Computed values

crystal & symmetry & system & functional & remark & net spin magnetization integrated over the cell [Bohr magnetons] & largest local spin magnetic moment μ_spin [Bohr magnetons] \\
\hline
FeNiSn₂V₂ & I-42d & neutral tin antisite on the vanadium site, 24 atoms per supercell & DFT (r2SCAN) & doubtful & 0.398 & 1.668 \\